r2SCAN+rVV10 run on InF3(01-12), ligand transfer F* + Sn(acac)2 → acac* + SnF(acac), which hands acac to a top In atom (originally bonded to 6 F), 1.17 nm² cell finished: zero-point correction to the reaction energy (from the separated reactants to the separated products) = 0.00 eV